Simulation summary

Calculations on the reaction Ru(C2H5)Cp(CO)2* + O* → Ru(C2H4)Cp(CO)2* + OH* on Ru(0001) precovered with 7.5 O per nm² (1.59 nm² cell) with RPBE//rev-vdW-DF2 (remark: an adsorbed state may be short-lived) yield an activation energy E<sub>a</sub> (reference: reactants adsorbed separately) of 1.87 eV.
Calculations on As_Cu at the (111) intrinsic stacking fault in Cu (space group Fm-3m) with PBEsol on r2SCAN geometries (remark: not checked against measurements) yield a segregation energy at the site closest to the fault plane (negative = bound) of -0.135 eV.
Calculations on W in an interstitial position in monoclinic HfO<sub>2</sub> with r2SCAN with HSE06 band edges (remark: a lower state may be missing; spin-orbit coupling matters here, and is left out; less sure for a partly filled d or f shell; the host's gap may be too narrow) yield a (2+/+) level relative to the valence band maximum of 3.74 eV, a (2+/+) level's depth below the conduction band minimum of 1.95 eV, a (+/0) level relative to the valence band maximum of 4.32 eV and a (+/0) level's depth below the conduction band minimum of 1.37 eV.
Calculations on the gas-phase dissociation In(CH2Ph)Cl2⁻ → InCl2 + CH2Ph⁻ with ωB97M-V//ωB97X-D3(BJ) (remark: not checked against measurements) yield a ΔE<sub>diss</sub>(0 K) of 3.16 eV.
Calculations on interstitial molecular N<sub>2</sub> in amorphous gallium zinc oxide (Ga:Zn = 5:1) (at a site beside a void where it rests at charge 0 as an N2 molecule, with N bonded to no metal, and N bonded to Ga at 2.27 Å, Fermi level at the conduction band minimum, against N2 gas) with r²SCAN (remark: a learned potential made the glass; not checked against measurements; without dispersion; one site in one model) yield an E<sub>form</sub>, charge state 0 of 0.88 eV.
Calculations on single Ga atom on freestanding pristine monolayer 1H-NbS<sub>2</sub> with r2SCAN+rVV10 on rev-vdW-DF2 geometries (remark: not checked against measurements; noisy, as this method makes the sheet falsely magnetic) yield a penetration barrier through the sheet from the landing site of 4.32 eV.
Calculations on Pt(CH2CHCH2)(CH2CHCH) adsorbed on Si-terminated PtSi(011) (axes b < a < c) with rev-vdW-DF2 yield a q<sub>Bader</sub>(ads) of -1.84 e, an adsorption-induced work function change at a coverage of one adsorbate per 1.58 nm² of -0.74 eV and a highest harmonic wavenumber of the adsorbate of 3084 cm-1.
With r²SCAN, we obtain for an O atom (bonded to 1 Ga and 3 Zn; 3.24 Å from the defect) at an O vacancy (charge +2; the missing O was bonded to 2 Ga and 1 Zn; nearest metals Ga at 1.9 Å, Zn at 1.9 Å, Ga at 2.0 Å, Zn at 3.2 Å and Zn at 3.3 Å) in a-InGaZnO<sub>4</sub> obtained at a quenching rate of 3 K ps⁻¹ (remark: such values missed their lab check; a learned potential made the glass) a C_Q(¹⁷O) of -3.59 MHz and an electric-field-gradient (EFG) asymmetry η of 0.63.